orthorhombic WNbB (No. 63) by WC → density of states within about 0.2 eV of the Fermi energy 0.325 states/eV per atom
cubic Zn₂AgZr (No. 216) by PBEsol+SOC → density of states within about 0.2 eV of the Fermi energy 0.370 states/eV per atom, mean Fermi velocity ⟨vF⟩ 6.271 10⁵ m/s
trigonal V₂ZrS₄Se₂ (No. 164), -2.25% biaxial strain in the (0001) plane by rVV10 → density of states within about 0.2 eV of the Fermi energy 0.396 states/eV per atom, degree of spin polarisation around EF 52.95 %, largest single-site spin moment (m_max) 1.026 μ_B, strain energy per atom 9.130 meV/atom, mean biaxial stress (tension positive) -3.225 GPa
cubic AlNiMoW (No. 216), on the lattice of TaMoNiAl by r2SCAN → density of states within about 0.2 eV of the Fermi energy 0.367 states/eV per atom, mean Fermi velocity ⟨vF⟩ 4.312 10⁵ m/s, degree of spin polarisation around EF 68.34 %, largest single-site spin moment (m_max) 0.721 μ_B